Computed values

Calculations on TiRu4Al3 in P4/mmm with GGA-PBEsol yield a formation energy of -0.70 eV/atom. Calculations on Ba2AuAs in Fm-3m with GAM yield a formation energy of -0.69 eV/atom. With r2SCAN+D4, we obtain for Al2GaPO7 in Cm a formation energy of -2.81 eV/atom. Calculations on Ce4Mn4SiGe3 in I4mm with GGA-PBEsol yield a formation energy of -0.45 eV/atom. Calculations on ordered Hf0.5Zr0.5Rh2 in F-43m with r2SCAN-L yield a formation energy of -0.58 eV/atom. Calculations on Ti5NbAl2C4 in P3m1 with r2SCAN+SOC yield a formation energy of -0.90 eV/atom. With BEEF-vdW, we obtain for Co3NiCu8 in P-3m1 a formation energy of 0.09 eV/atom. Calculations on ordered W1.5Mo1.5Al in R32 with mBEEF yield a formation energy of -0.18 eV/atom. With GGA-PBEsol, we obtain for Hf3V2In in Cmmm a formation energy of 0.06 eV/atom. With LDA, we obtain for Nb4Mo3Ru in Pmmm (remark: doubtful: it includes the strain energy of another functional's geometry) a formation energy of -0.17 eV/atom. With HSE, we obtain for Zr8MgAl in P4/m a formation energy of -0.06 eV/atom. Calculations on Sr3PbS4 in P4/mmm with LDA yield a formation energy of -1.90 eV/atom. With r²SCAN, we obtain for FeMg2 in Cmcm a formation energy of 0.21 eV/atom. With PET-OMat-S (machine-learned potential), we obtain for Rh5Co in P4/mmm a formation energy of 0.03 eV/atom. Calculations on V2Ru in P-3m1 with LDA yield a formation energy of -0.31 eV/atom. Calculations on Pb3Sn2Se5 in R-3m with MACE-MPA-0 (machine-learned potential) yield a formation energy of -0.52 eV/atom.